Calculated properties

the ScV2Ga4(101) surface (I4/mmm) (d_slab = 8.0 Å) was studied in r²SCAN, where its work function equals 4.77 eV.
Within PBEsol, the HfPtPd2(001) surface (Cmcm) (d_slab = 9.2 Å) is found to have a work function of 5.04 eV.
Within BEEF-vdW, the CaPtAl(010) surface (Pbcm) (d_slab = 3.8 Å) (remark: doubtful) is found to have a work function of 3.55 eV.
The (001) surface of ReSeTe (F-43m) (10.2 Å film) was studied in HSE03+SOC, where its work function equals 4.62 eV.
Within r²SCAN, the (100) surface of YCo2Ga2 (I4/mmm) (6.0 Å film) is found to have a work function of 4.10 eV.
Within HSE06, the (010) surface of Sr2PdGe2 (C2/m) (8.8 Å film) is found to have a work function of 2.90 eV.
Within HISS, the Mn2Co3Si(010) surface (Cmmm) (d_slab = 11.9 Å) (remark: doubtful) is found to have a work function of 4.30 eV.
The (110) surface of TiAu3Zn2 (P4/mmm) (4.3 Å film) was studied in r²SCAN, where its work function equals 4.34 eV.
An isolated sheet of TiZrTaSe6 (R3) (1-layer) was studied in LDA, where its work function equals 5.33 eV.
the VPdAu(110) surface (I4mm) (d_slab = 9.7 Å) was studied in LDA, where its work function equals 5.04 eV.
the Nb4C2SiGe(11-20) surface (P-6m2) (d_slab = 6.4 Å) was studied in HISS, where its work function equals 4.03 eV.
the ordered Zr0.5Ti0.5As(11-20) surface (R3m) (d_slab = 5.5 Å) was studied in r²SCAN, where its work function equals 4.20 eV.
Within r²SCAN, the Ta2Ru(001) surface (I4/mmm) (d_slab = 4.8 Å) is found to have a work function of 3.72 eV.
the Zr6AlN(11-20) surface (R-3) (d_slab = 8.4 Å) was studied in r²SCAN, where its work function equals 3.54 eV.
the Cu2InSi(001) surface (P21/m) (d_slab = 12.5 Å) was studied in PBEsol, where its work function equals 3.88 eV.
the Ti7Co6(10-11) surface (R-3m) (d_slab = 4.2 Å) was studied in PBEsol+SOC (remark: doubtful: the result may owe much to the strain of another method's geometry), where its work function equals 4.03 eV.